Simulation summary

Crystal	Space group	System	Functional	Enthalpy relative to the Cmcm structure [meV/atom]
RbHS	Cmcm	at 3 GPa, started as Ama2	DFT (LDA)	-0.020